[HSE06 on r2SCAN geometries] monoclinic β-Ga₂O₃ (C2/m) with 4.17% of the Ga atoms replaced by Hf (1.6×10²¹ cm⁻³), periodic array of neutral dopants, site beside 6 O, at the undoped r2SCAN lattice, site symmetry m, no spin-orbit coupling (remark: not checked against measurements): Fermi level position above the CBM = 1.396 eV
[HSE06 on r2SCAN geometries] antimony-doped Si₃Ge (P-4m2) with [Sb_Ge] = 1.5×10²¹ cm⁻³ (12.5% of that sublattice), ordered alloy, periodic array of neutral dopants, at the undoped r2SCAN lattice, no spin-orbit coupling (remark: not checked against measurements; the sampled k-points may miss some valleys): Fermi energy above the conduction band edge for jellium doping of the pure host to the same electron density = 0.549 eV
[r2SCAN on r2SCAN+rVV10 geometries] 2H-MoSe2 (P63/mmc) with Re on 3.12% of the Mo sites (5.0×10²⁰ cm⁻³), bulk layered crystal, periodic array of neutral dopants, at the undoped r2SCAN+rVV10 lattice, no spin-orbit coupling (remark: not checked against measurements; the sampled k-points may miss some valleys): Fermi energy above the conduction band edge for jellium doping of the pure host to the same electron density = 0.110 eV
[TASK on r2SCAN geometries] In2O3 (Ia-3) with Ta on 3.12% of the In sites (9.5×10²⁰ cm⁻³), periodic array of neutral dopants, site beside 6 O, at the undoped r2SCAN lattice, site symmetry 2, no spin-orbit coupling (remark: not checked against measurements; another form is close in energy, and other methods may prefer it): Fermi level position above the CBM = 1.505 eV
[HSE06 on r2SCAN geometries] crystalline GaAs (F-43m) containing 6.25 Sn_Ga impurities per hundred Ga sites (1.4×10²¹ cm⁻³), periodic array of neutral dopants, at the undoped r2SCAN lattice, no spin-orbit coupling (remark: not checked against measurements; the Fermi level is uncertain; the sampled k-points may miss some valleys): Fermi level position above the CBM = 0.808 eV
[r²SCAN] Ge-substituted GaN (P63mc, Ga-site dopant fraction 2.08%, dopant density 9.2×10²⁰ cm⁻³), periodic array of neutral dopants, at the undoped r2SCAN lattice, no spin-orbit coupling (remark: not checked against measurements): Fermi level position above the CBM = 1.168 eV
[LAK on r2SCAN geometries] Si3Ge (P-4m2) with P on 2.08% of the Ge sites (2.5×10²⁰ cm⁻³), ordered alloy, periodic array of neutral dopants, at the undoped r2SCAN lattice, no spin-orbit coupling (remark: not checked against measurements; the sampled k-points may miss some valleys): Fermi level position above the CBM = 0.221 eV
[r²SCAN] F-43m InAs containing 2.8×10²⁰ cm⁻³ of Se_As defects (1.56% of As sites), periodic array of neutral dopants, at the undoped r2SCAN+rVV10 lattice, no spin-orbit coupling (remark: not checked against measurements; the sampled k-points may miss some valleys): Fermi energy above the conduction band edge for jellium doping of the pure host to the same electron density = 1.201 eV
[LAK on r2SCAN geometries] In-site-doped InGaZnO₄ (R3m, Si/(Si + In) = 4 at.%, N_Si = 4.9×10²⁰ cm⁻³), crystal with Ga and Zn in separate layers, periodic array of neutral dopants, at the undoped r2SCAN lattice, no spin-orbit coupling (remark: not checked against measurements): rigid-band E_F − E_CBM of the pure host at equal electron concentration = 0.762 eV, N(E_F) of the undoped host with rigid bands filled to the same electron concentration = 1.2e+21 per eV per cm³
[LAK on r2SCAN geometries] Sb-doped Si (Fd-3m, 2.3×10²⁰ cm⁻³, 0.463 at.% substitutional Sb), periodic array of neutral dopants, at the undoped r2SCAN lattice, no spin-orbit coupling (remark: not checked against measurements): Fermi energy above the conduction band edge for jellium doping of the pure host to the same electron density = 0.115 eV
[LAK on r2SCAN geometries] Ga-site-doped InGaZnO₄ (R3m, Ti/(Ti + Ga) = 4 at.%, N_Ti = 4.9×10²⁰ cm⁻³), crystal with Ga and Zn in separate layers, periodic array of neutral dopants, at the undoped r2SCAN lattice, no spin-orbit coupling (remark: not checked against measurements): rigid-band E_F − E_CBM of the pure host at equal electron concentration = 0.762 eV, N(E_F) of the undoped host with rigid bands filled to the same electron concentration = 1.2e+21 per eV per cm³
[TASK on r2SCAN geometries] Ga-site-doped InGaZnO₄ (R3m, Ge/(Ge + Ga) = 6.25 at.%, N_Ge = 7.7×10²⁰ cm⁻³), crystal with Ga and Zn in separate layers, periodic array of neutral dopants, at the undoped r2SCAN lattice, no spin-orbit coupling (remark: not checked against measurements): rigid-band E_F − E_CBM of the pure host at equal electron concentration = 0.918 eV, N(E_F) of the undoped host with rigid bands filled to the same electron concentration = 1.5e+21 per eV per cm³
[TASK on r2SCAN geometries] ZnO (P63mc) with Lu on 6.25% of the Zn sites (2.6×10²¹ cm⁻³), periodic array of neutral dopants, at the undoped r2SCAN lattice, no spin-orbit coupling (remark: not checked against measurements): rigid-band E_F − E_CBM of the pure host at equal electron concentration = 1.711 eV, N(E_F) of the undoped host with rigid bands filled to the same electron concentration = 3.2e+21 per eV per cm³
[HSE06 on r2SCAN geometries] In₂O₃:W (Ia-3, 6.25% of In sites, [W] = 1.9×10²¹ cm⁻³), periodic array of neutral dopants, site beside 6 O, at the undoped r2SCAN lattice, site symmetry 2, no spin-orbit coupling (remark: not checked against measurements; another form is close in energy, and other methods may prefer it): rigid-band E_F − E_CBM of the pure host at equal electron concentration = 1.708 eV, N(E_F) of the undoped host with rigid bands filled to the same electron concentration = 2.3e+21 per eV per cm³
[HSE06 on r2SCAN geometries] InGaZnO4 (R3m) with Hf on 11.1% of the Ga sites (1.4×10²¹ cm⁻³), crystal with Ga and Zn in separate layers, periodic array of neutral dopants, at the undoped r2SCAN lattice, no spin-orbit coupling (remark: not checked against measurements): Fermi level position above the CBM = 1.333 eV
[r²SCAN] crystalline InP (F-43m) containing 6.25 Si_In impurities per hundred In sites (1.2×10²¹ cm⁻³), periodic array of neutral dopants, at the undoped r2SCAN+rVV10 lattice, no spin-orbit coupling (remark: not checked against measurements; the sampled k-points may miss some valleys): Fermi level position above the CBM = 0.950 eV
[r²SCAN] 3C-SiC (space group F-43m) doped with 1.5×10²¹ cm⁻³ Te occupying 3.12% of the C sites, periodic array of neutral dopants, at the undoped r2SCAN lattice, no spin-orbit coupling (remark: not checked against measurements): rigid-band E_F − E_CBM of the pure host at equal electron concentration = 0.960 eV, N(E_F) of the undoped host with rigid bands filled to the same electron concentration = 5.6e+21 per eV per cm³
[LAK on r2SCAN geometries] monoclinic β-Ga₂O₃ (C2/m) with 8.33% of the Ga atoms replaced by Sn (3.2×10²¹ cm⁻³), periodic array of neutral dopants, site beside 6 O, at the undoped r2SCAN lattice, site symmetry m, no spin-orbit coupling (remark: not checked against measurements; the Fermi level is uncertain): Fermi level position above the CBM = 1.837 eV
[LAK on r2SCAN geometries] GaAs (F-43m) with Se on 1.56% of the As sites (3.4×10²⁰ cm⁻³), periodic array of neutral dopants, at the undoped r2SCAN lattice, no spin-orbit coupling (remark: not checked against measurements; the sampled k-points may miss some valleys): Fermi energy above the conduction band edge for jellium doping of the pure host to the same electron density = 0.479 eV
[r²SCAN] F-43m InAs containing 2.8×10²⁰ cm⁻³ of Sn_In defects (1.56% of In sites), periodic array of neutral dopants, at the undoped r2SCAN+rVV10 lattice, no spin-orbit coupling (remark: not checked against measurements): rigid-band E_F − E_CBM of the pure host at equal electron concentration = 1.201 eV, N(E_F) of the undoped host with rigid bands filled to the same electron concentration = 1.8e+21 per eV per cm³
[LAK on r2SCAN geometries] R3m-phase InGaZnO₄ doped on the In site at Ti/(Ti + In) = 25 at.% (3.1×10²¹ Ti atoms/cm³), crystal with Ga and Zn in separate layers, periodic array of neutral dopants, at the undoped r2SCAN lattice, no spin-orbit coupling (remark: not checked against measurements; dopant states pin the Fermi level, so the carrier count is an estimate): rigid-band E_F − E_CBM of the pure host at equal electron concentration = 0.650 eV, N(E_F) of the undoped host with rigid bands filled to the same electron concentration = 1e+21 per eV per cm³
[HSE06 on r2SCAN geometries] 3C-SiC (space group F-43m) doped with 1.5×10²¹ cm⁻³ As occupying 3.12% of the C sites, periodic array of neutral dopants, at the undoped r2SCAN lattice, no spin-orbit coupling (remark: not checked against measurements): rigid-band E_F − E_CBM of the pure host at equal electron concentration = 0.658 eV, N(E_F) of the undoped host with rigid bands filled to the same electron concentration = 3.9e+21 per eV per cm³
[r²SCAN] S-substituted GaN (P63mc, N-site dopant fraction 1.39%, dopant density 6.1×10²⁰ cm⁻³), periodic array of neutral dopants, at the undoped r2SCAN lattice, no spin-orbit coupling (remark: not checked against measurements): rigid-band E_F − E_CBM of the pure host at equal electron concentration = 0.968 eV, N(E_F) of the undoped host with rigid bands filled to the same electron concentration = 1.3e+21 per eV per cm³
[r²SCAN] crystalline SiGe (F-43m) containing 6.25 Bi_Si impurities per hundred Si sites (1.5×10²¹ cm⁻³), ordered alloy, periodic array of neutral dopants, at the undoped r2SCAN lattice, no spin-orbit coupling (remark: not checked against measurements; the sampled k-points may miss some valleys): Fermi energy above the conduction band edge for jellium doping of the pure host to the same electron density = 0.361 eV